First-principles data

BaF<sub>11</sub>Ti<sub>2</sub> [Ima2]; r²SCAN; magnetization 0.048 T
Fe15O16 [C2/m]; HSE06; calculated smallest direct band-gap energy E<sub>g</sub>,dir 2.10 eV
IrZnIn4 [I4/mcm]; r²SCAN; wavelength of the dip in R(λ) 660 nm; R at the reflectance dip 47 %
Zr4CS5 [C2/m]; r²SCAN; electric field gradient V<sub>zz</sub> at C -0.49 ×10²¹ V/m²; η of the EFG at C 0.11